ordered Hf0.5Zr0.5O2 (Pc), vacant Hf site complexed with a vacant O site, polar orthorhombic phase, Hf and Zr in alternate (001) planes, charge -1, spin 1/2, on the O site with 2 Hf and 1 Zr at a mean 2.11 Å, about C1 symmetry, nucleus: Zr with 7 O at 2.10 to 2.25 Å, 2.1 Å from the atom with the most spin by PBEsol on HSE06 geometries (remark: this charge is never the stable one; the isotropic part lacks core polarization) -> axial ⁹¹Zr hyperfine coupling b (A∥ = a + 2b) -0.83 MHz
m-ZrO2, substitutional N on the O site, charge +2, spin 1/2, on the O site with 3 Zr at a mean 2.09 Å, about C1 symmetry, nucleus: Zr with 6 O at 2.06 to 2.27 Å and 1 N at 2.26 Å, 2.26 Å from the atom with the most spin by HSE06 (remark: the isotropic part lacks core polarization) -> axial ⁹¹Zr hyperfine coupling b (A∥ = a + 2b) 0.69 MHz